Simulation summary

the (010) MoW5 surface (space group Cmmm, No. 65) (thickness t = 9.0 Å) was studied in DFT (LDA), where its theoretical VBM–CBM gap equals 0.00 eV.
Within DFT (PBE), the (110) F3FeNa surface (space group Cmcm, No. 63) (thickness t = 9.0 Å) is found to have a theoretical VBM–CBM gap of 0.32 eV.
Within hybrid DFT (HSE06), the (11-20) surface of Al2NP (space group R3m) (6.9 Å film) is found to have a theoretical VBM–CBM gap of 2.22 eV.
When MoTe2 (P63/mmc) is measured, the optical gap is 1.1 eV (monolayer, direct). An ultrathin sheet of 2H-MoTe2 (space group P63/mmc, No. 194) (4 ML) was studied in hybrid DFT (HSE06), where its theoretical VBM–CBM gap equals 1.26 eV.
In experiments on bulk InSb (zincblende, F-43m), the band gap is 0.17 eV (300 K). the (110) InSb surface (thickness t = 14.1 Å) was studied in DFT (PBE), where its theoretical VBM–CBM gap equals 0.40 eV.
Within HSE06@PBE, CuAu-ordered AlAs2Ga is found to have a theoretical VBM–CBM gap of 1.57 eV.
the (010) N4Nb2TiZr surface (space group C2/m, No. 12) (thickness t = 7.8 Å) was studied in DFT (PBE), where its theoretical VBM–CBM gap equals 0.00 eV.
When bulk Al (Fm-3m) is measured, the band gap is 0 eV (a metal, no gap). the (111) Al surface (thickness t = 11.7 Å) was studied in DFT (LDA), where its theoretical VBM–CBM gap equals 0.00 eV.